HSE12 run on BaCaAl₄O₈ (Pm, monoclinic), -2.25% biaxial strain parallel to (100) finished: calculated minimum direct band gap = 6.800 eV, median photon energy hν for optical transitions = 14.65 eV